{"compound": "wurtzite BeO", "space_group": "P6_3mc", "system": "Sb(Be), q = +1, defect density 1×10²⁰ cm⁻³, RTA at 300 K, without phonon-carrier scattering", "method": "r²SCAN + T-matrix and Boltzmann transport", "remark": "this method missed its lab check on dopants that give free carriers; the defect's scattering is probably a little low", "phonon frequency at 50% cumulative lattice thermal conductivity [THz]": 11, "phonon mean free path ℓ at which the normalised accumulated κ is 50% [nm]": 28}
{"compound": "beta-Si3N4", "system": "In(Si), q = -1, defect density 1×10²⁰ cm⁻³, RTA at 300 K, without phonon-carrier scattering", "method": "PBEsol (partly with r²SCAN force constants) + T-matrix and Boltzmann transport", "remark": "the same calculation in r2SCAN missed its lab check on dopants that give free carriers; the defect's scattering is probably a little low; may not be converged in the phonon mesh; this method makes the pure crystal's conductivity far too high", "phonon frequency at 50% cumulative lattice thermal conductivity [THz]": 4.3, "phonon mean free path ℓ at which the normalised accumulated κ is 50% [nm]": 46}
{"compound": "BN", "space_group": "F-43m", "system": "Ge on B's site, charge +1, no free-carrier scattering, 1e20 defects/cm³, 300 K, relaxation-time approximation", "method": "PBEsol (partly with r²SCAN force constants) + T-matrix and Boltzmann transport", "remark": "the same calculation in r2SCAN missed its lab check on dopants that give free carriers; the defect's scattering is probably a little low; from a small supercell, whose images affect the defect strongly", "phonon frequency at 50% cumulative lattice thermal conductivity [THz]": 12, "phonon mean free path ℓ at which the normalised accumulated κ is 50% [nm]": 82}
{"compound": "ZnInGaO4", "space_group": "R3m", "system": "V on Zn's site, ordered model, charge +3, no free-carrier scattering, 1e20 defects/cm³, 300 K, relaxation-time approximation", "method": "PBEsol (partly with r²SCAN force constants) + T-matrix and Boltzmann transport", "remark": "the same calculation in r2SCAN missed its lab check on dopants that give free carriers; the defect's scattering is probably a little low; the real, disordered material conducts heat much less well", "phonon frequency at 50% cumulative lattice thermal conductivity [THz]": 1.3, "phonon mean free path ℓ at which the normalised accumulated κ is 50% [nm]": 300}
{"compound": "zinc-blende BP", "space_group": "F-43m", "system": "Al(i), q = +3, defect density 1×10²⁰ cm⁻³, RTA at 300 K, without phonon-carrier scattering", "method": "HSE06 (partly with r²SCAN force constants) + T-matrix and Boltzmann transport", "remark": "the same calculation in r2SCAN missed its lab check on dopants that give free carriers; from a small supercell, whose images affect the defect strongly", "phonon frequency at 50% cumulative lattice thermal conductivity [THz]": 3.8, "phonon mean free path ℓ at which the normalised accumulated κ is 50% [nm]": 910}
{"compound": "diamond (C)", "system": "Si(i), charge state 0, 2 unpaired spins, defect concentration 1e20 cm⁻³, at 300 K in the relaxation time approximation", "method": "r²SCAN + T-matrix and Boltzmann transport", "remark": "this method missed its lab check; leaves out scattering by the defect's spin or reorientation", "phonon frequency at 50% cumulative lattice thermal conductivity [THz]": 4.7, "phonon mean free path ℓ at which the normalised accumulated κ is 50% [nm]": 1900}
{"compound": "4H-SiC", "space_group": "P6_3mc", "system": "O(C), 4H polytype, C(h) site, q = +2, no phonon-carrier scattering, defect concentration 1×10²⁰ cm⁻³, T = 300 K, RTA", "method": "PBEsol (partly with r²SCAN force constants) + T-matrix and Boltzmann transport", "remark": "the same calculation in r2SCAN missed its lab check on dopants that give free carriers; the defect's scattering is probably a little low", "phonon frequency at 50% cumulative lattice thermal conductivity [THz]": 3.4, "phonon mean free path ℓ at which the normalised accumulated κ is 50% [nm]": 970}
{"compound": "rutile SnO2", "space_group": "P4_2/mnm", "system": "Fe(i), charge state +3, 5 unpaired electrons, free-carrier scattering neglected, defect concentration 1 × 10²⁰ cm⁻³, T = 300 K, RTA", "method": "r²SCAN + T-matrix and Boltzmann transport", "remark": "this method missed its lab check on dopants that give free carriers; the defect's scattering is probably a little low; leaves out scattering by the defect's spin or reorientation", "phonon frequency at 50% cumulative lattice thermal conductivity [THz]": 2.2, "phonon mean free path ℓ at which the normalised accumulated κ is 50% [nm]": 82}
{"compound": "α-Al2O3", "space_group": "R-3c", "system": "Hf on Al's site, charge +1, no free-carrier scattering, 1e20 defects/cm³, 300 K, relaxation-time approximation", "method": "HSE06 (partly with r²SCAN force constants) + T-matrix and Boltzmann transport", "remark": "the same calculation in r2SCAN missed its lab check on dopants that give free carriers; the defect's scattering is probably a little low; may not be converged in the phonon mesh", "phonon frequency at 50% cumulative lattice thermal conductivity [THz]": 5.5, "phonon mean free path ℓ at which the normalised accumulated κ is 50% [nm]": 26}
{"compound": "bixbyite In2O3", "space_group": "Ia-3", "system": "interstitial Li, charge +1, no free-carrier scattering, 1e20 defects/cm³, 300 K, relaxation-time approximation", "method": "HSE06 (partly with r²SCAN force constants) + T-matrix and Boltzmann transport", "remark": "the same calculation in r2SCAN missed its lab check on dopants that give free carriers; the defect's scattering is probably a little low", "phonon frequency at 50% cumulative lattice thermal conductivity [THz]": 1.5, "phonon mean free path ℓ at which the normalised accumulated κ is 50% [nm]": 130}
{"compound": "ZB InP", "system": "La(In), defect charge q = 0, n_def = 1 × 10^20 cm^-3, T = 300 K, RTA solution", "method": "r²SCAN + T-matrix and Boltzmann transport", "remark": "this method missed its lab check", "phonon frequency at 50% cumulative lattice thermal conductivity [THz]": 1.8, "phonon mean free path ℓ at which the normalised accumulated κ is 50% [nm]": 170}
{"compound": "B1 MgO", "system": "H(O), q = +1, defect density 1×10²⁰ cm⁻³, RTA at 300 K, without phonon-carrier scattering", "method": "HSE06 (partly with r²SCAN force constants) + T-matrix and Boltzmann transport", "remark": "the same calculation in r2SCAN missed its lab check on dopants that give free carriers; the defect's scattering is probably a little low", "phonon frequency at 50% cumulative lattice thermal conductivity [THz]": 6.1, "phonon mean free path ℓ at which the normalised accumulated κ is 50% [nm]": 40}
{"compound": "diamond cubic Si", "system": "Co(Si), charge 0, 1 unpaired e⁻, defect conc. 1E20/cm³, temp. 300 K, BTE-RTA", "method": "PBEsol (partly with r²SCAN force constants) + T-matrix and Boltzmann transport", "remark": "the same calculation in r2SCAN missed its lab check; leaves out scattering by the defect's spin or reorientation; rough, as its electronic state depends on the k-points", "phonon frequency at 50% cumulative lattice thermal conductivity [THz]": 3.5, "phonon mean free path ℓ at which the normalised accumulated κ is 50% [nm]": 77}
{"compound": "wurtzite GaN", "system": "Pb(Ga), q = +1, defect density 1×10²⁰ cm⁻³, RTA at 300 K, without phonon-carrier scattering", "method": "r²SCAN + T-matrix and Boltzmann transport", "remark": "this method missed its lab check on dopants that give free carriers; the defect's scattering is probably a little low", "phonon frequency at 50% cumulative lattice thermal conductivity [THz]": 3.4, "phonon mean free path ℓ at which the normalised accumulated κ is 50% [nm]": 160}
{"compound": "zinc-blende GaAs", "space_group": "F-43m", "system": "Au on Ga's site, charge -2, no free-carrier scattering, 1e20 defects/cm³, 300 K, relaxation-time approximation", "method": "HSE06 (partly with r²SCAN force constants) + T-matrix and Boltzmann transport", "remark": "the same calculation in r2SCAN missed its lab check on dopants that give free carriers; the defect's scattering is probably a little low; from a small supercell, whose images affect the defect strongly", "phonon frequency at 50% cumulative lattice thermal conductivity [THz]": 2.1, "phonon mean free path ℓ at which the normalised accumulated κ is 50% [nm]": 96}
{"compound": "wurtzite ZnO", "system": "Nb(Zn), q = +3, defect density 1×10²⁰ cm⁻³, RTA at 300 K, without phonon-carrier scattering", "method": "HSE06 (partly with r²SCAN force constants) + T-matrix and Boltzmann transport", "remark": "the same calculation in r2SCAN missed its lab check on dopants that give free carriers; the defect's scattering is probably a little low; the change in the bonds probably reaches beyond the atoms calculated", "phonon frequency at 50% cumulative lattice thermal conductivity [THz]": 1.5, "phonon mean free path ℓ at which the normalised accumulated κ is 50% [nm]": 180}
{"compound": "wurtzite InN", "system": "Al(In), defect charge q = 0, n_def = 1 × 10^20 cm^-3, T = 300 K, RTA solution", "method": "HSE06 (partly with r²SCAN force constants) + T-matrix and Boltzmann transport", "remark": "the same calculation in r2SCAN missed its lab check", "phonon frequency at 50% cumulative lattice thermal conductivity [THz]": 1.7, "phonon mean free path ℓ at which the normalised accumulated κ is 50% [nm]": 460}
{"compound": "monoclinic HfO2", "system": "C(Hf), uncharged, C shifted off its lattice site, akin to an interstitial next to a vacancy, 1E20 defects per cm³, temperature 300 K, relaxation-time approx.", "method": "PBEsol (partly with r²SCAN force constants) + T-matrix and Boltzmann transport", "remark": "the same calculation in r2SCAN missed its lab check; the host's anharmonic force constants fit less well than usual", "phonon frequency at 50% cumulative lattice thermal conductivity [THz]": 2.0, "phonon mean free path ℓ at which the normalised accumulated κ is 50% [nm]": 34}
{"compound": "zinc-blende GaSb", "system": "Zn(Ga), q = -1, defect density 1×10²⁰ cm⁻³, RTA at 300 K, without phonon-carrier scattering", "method": "PBEsol (partly with r²SCAN force constants) + T-matrix and Boltzmann transport", "remark": "the same calculation in r2SCAN missed its lab check on dopants that give free carriers; the defect's scattering is probably a little low; the host's gap nearly or wholly closes in this functional", "phonon frequency at 50% cumulative lattice thermal conductivity [THz]": 1.1, "phonon mean free path ℓ at which the normalised accumulated κ is 50% [nm]": 430}
{"compound": "wurtzite AlN", "space_group": "P63mc", "system": "interstitial Zn, charge +2, no free-carrier scattering, 1e20 defects/cm³, 300 K, relaxation-time approximation", "method": "r²SCAN + T-matrix and Boltzmann transport", "remark": "this method missed its lab check on dopants that give free carriers; the defect's scattering is probably a little low", "phonon frequency at 50% cumulative lattice thermal conductivity [THz]": 4.4, "phonon mean free path ℓ at which the normalised accumulated κ is 50% [nm]": 130}
{"compound": "monoclinic Ga2O3", "system": "Ge(Ga), 1 × 10²⁰ cm⁻³ defects of charge +1 on tetrahedral gallium sites, RTA solution at 300 K, scattering by free electrons and holes ignored", "method": "HSE06 (partly with r²SCAN force constants) + T-matrix and Boltzmann transport", "remark": "the same calculation in r2SCAN missed its lab check on dopants that give free carriers; the defect's scattering is probably a little low", "phonon frequency at 50% cumulative lattice thermal conductivity [THz]": 2.2, "phonon mean free path ℓ at which the normalised accumulated κ is 50% [nm]": 76}
{"compound": "diamond-cubic Ge", "system": "Te(Ge), q = +2, defect density 1×10²⁰ cm⁻³, RTA at 300 K, without phonon-carrier scattering", "method": "PBEsol (partly with r²SCAN force constants) + T-matrix and Boltzmann transport", "remark": "the same calculation in r2SCAN missed its lab check on dopants that give free carriers; from a small supercell, whose images affect the defect strongly; the host's gap nearly or wholly closes in this functional", "phonon frequency at 50% cumulative lattice thermal conductivity [THz]": 1.0, "phonon mean free path ℓ at which the normalised accumulated κ is 50% [nm]": 700}
{"compound": "zinc-blende Ge0.5Si0.5", "space_group": "F-43m", "system": "B(Ge), ordered cell, defect charge -1, defect density 1e20 cm⁻³, relaxation time approximation at 300 K, scattering by free carriers not included", "method": "HSE06 (partly with r²SCAN force constants) + T-matrix and Boltzmann transport", "remark": "the same calculation in r2SCAN missed its lab check on dopants that give free carriers; the real, disordered material conducts heat much less well", "phonon frequency at 50% cumulative lattice thermal conductivity [THz]": 1.7, "phonon mean free path ℓ at which the normalised accumulated κ is 50% [nm]": 910}
{"compound": "zinc-blende InAs", "space_group": "F-43m", "system": "Ta on In's site, charge +2, no free-carrier scattering, 1e20 defects/cm³, 300 K, relaxation-time approximation", "method": "r²SCAN + T-matrix and Boltzmann transport", "remark": "this method missed its lab check on dopants that give free carriers; the defect's scattering is probably a little low; the change in the bonds probably reaches beyond the atoms calculated; the host's gap nearly or wholly closes in this functional", "phonon frequency at 50% cumulative lattice thermal conductivity [THz]": 0.91, "phonon mean free path ℓ at which the normalised accumulated κ is 50% [nm]": 350}